Calculated properties

1. CrAsBr [R3m], arsenic-site silicon (site 2 of 2), doped with 25% silicon: MS2 M_tot per cell 9 μB, max. atomic spin moment ms 2.641 μB